Computed values

formula	space group	case	method	result
FeCoGa2	P4/mmm	-1.2% strain applied along the [110] axis	MACE-MPA-0 (machine-learned potential)	ΔE vs. the undeformed cell 0.876 meV/atom; uniaxial normal stress (compression negative) -1.871 GPa
Ga2PAs	Pm	+2.4% (010) biaxial strain, out-of-plane dimension fixed	GFN1-xTB (tight binding)	ΔE vs. the undeformed cell 11.65 meV/atom; direction-averaged in-plane stress σ_ip (positive for tension) 3.199 GPa
alpha-LiAlO2	-	-0.5% strain applied along the [0001] axis	rigid-ion Morse (force field)	ΔE vs. the undeformed cell 0.156 meV/atom; uniaxial normal stress (compression negative) -1.262 GPa
Lu2AsPO8	I-4m2	biaxial ε_∥ = -0.8%, (100) plane	SevenNet-0+D3(BJ) (machine-learned potential)	ΔE vs. the undeformed cell 1.778 meV/atom; direction-averaged in-plane stress σ_ip (positive for tension) -3.024 GPa
Ge11Si	Cm	biaxial ε_∥ = +0.5%, (010) plane	Tersoff (force field)	ΔE vs. the undeformed cell 0.648 meV/atom; direction-averaged in-plane stress σ_ip (positive for tension) 0.900 GPa
MnTiO3	R3c	-2.25% (0001) biaxial strain, out-of-plane dimension fixed	rigid-ion Morse (force field)	ΔE vs. the undeformed cell 16.30 meV/atom; direction-averaged in-plane stress σ_ip (positive for tension) -11.37 GPa
NaBiZr2O6	R3	biaxial ε_∥ = +2%, (10-10) plane	DFT (PBEsol)	ΔE vs. the undeformed cell 6.471 meV/atom; direction-averaged in-plane stress σ_ip (positive for tension) 3.773 GPa
SiO2	P6_222	biaxial ε_∥ = +1.6%, (10-10) plane	MACE-MPA-0 (machine-learned potential)	ΔE vs. the undeformed cell 4.791 meV/atom; direction-averaged in-plane stress σ_ip (positive for tension) 3.419 GPa
Ge3Si5	P3m1	-1% biaxial strain in the (0001) plane	GFN1-xTB (tight binding)	ΔE vs. the undeformed cell 2.493 meV/atom; direction-averaged in-plane stress σ_ip (positive for tension) -1.775 GPa
wurtzite AlP	P63mc	+2% biaxial strain in the (0001) plane, other dimensions held	MACE-MPA-0 (machine-learned potential)	ΔE vs. the undeformed cell 10.99 meV/atom; direction-averaged in-plane stress σ_ip (positive for tension) 4.068 GPa
AgCuHgI4	P222	+2.4% (100) biaxial strain, out-of-plane dimension fixed	DFT (PBE)	ΔE vs. the undeformed cell 3.655 meV/atom; direction-averaged in-plane stress σ_ip (positive for tension) 0.662 GPa
Sc2Ga2Al3N7	Cm	biaxial ε_∥ = -3.6%, (001) plane	PET-OMAD-S+D3(BJ) (machine-learned potential)	ΔE vs. the undeformed cell 42.07 meV/atom; direction-averaged in-plane stress σ_ip (positive for tension) -21.32 GPa
In5GaNAs5	Cm	+0.75% strain applied along the [001] axis	DFT-LDA	ΔE vs. the undeformed cell 0.271 meV/atom; uniaxial normal stress (compression negative) 0.468 GPa
cuprite Cu2O	-	biaxial ε_∥ = -1.2%, (001) plane	DFT (PBEsol)	ΔE vs. the undeformed cell 0.636 meV/atom
Ti3NbB4	Pm	-2.4% biaxial strain in the (010) plane	MACE-MPA-0 (machine-learned potential)	ΔE vs. the undeformed cell 18.93 meV/atom; direction-averaged in-plane stress σ_ip (positive for tension) -12.13 GPa
KLiTa2O6	R3	+3% strain applied along the [0001] axis	SevenNet-l3i5 (machine-learned potential)	ΔE vs. the undeformed cell 6.377 meV/atom; uniaxial normal stress (compression negative) 5.323 GPa
NbW6	C2/m	+3% biaxial strain in the (001) plane, other dimensions held	PET-OMAD-S (machine-learned potential)	ΔE vs. the undeformed cell 51.70 meV/atom; direction-averaged in-plane stress σ_ip (positive for tension) 16.32 GPa
GeS	R3m	biaxial ε_∥ = +0.75%, (0001) plane	DFT-LDA	ΔE vs. the undeformed cell 0.809 meV/atom; direction-averaged in-plane stress σ_ip (positive for tension) 0.954 GPa
MnFePt6	P4/mmm	+1% strain applied along the [110] axis	PET-OMat-S (machine-learned potential)	ΔE vs. the undeformed cell 0.923 meV/atom; uniaxial normal stress (compression negative) 1.934 GPa
WMo3S6Se2	P3m1	biaxial ε_∥ = +1%, (0001) plane	PBE+D3(BJ)	ΔE vs. the undeformed cell 2.691 meV/atom; direction-averaged in-plane stress σ_ip (positive for tension) 2.604 GPa
Mo5Ag	P2/m	-1% strain applied along the [001] axis	EAM (force field)	ΔE vs. the undeformed cell 1.386 meV/atom; uniaxial normal stress (compression negative) -2.748 GPa
Na4Mn4PAs3	P4mm	biaxial ε_∥ = +1.6%, (100) plane	SevenNet-l3i5 (machine-learned potential)	ΔE vs. the undeformed cell 1.237 meV/atom; direction-averaged in-plane stress σ_ip (positive for tension) 0.652 GPa
Si3Sn	P-4m2	biaxial ε_∥ = +0.8%, (001) plane	r2SCAN meta-GGA	ΔE vs. the undeformed cell 1.317 meV/atom; direction-averaged in-plane stress σ_ip (positive for tension) 1.111 GPa
MgTi4O8	R-3m	+1.5% (0001) biaxial strain, out-of-plane dimension fixed	MACE-MPA-0 (machine-learned potential)	ΔE vs. the undeformed cell 5.391 meV/atom; direction-averaged in-plane stress σ_ip (positive for tension) 4.829 GPa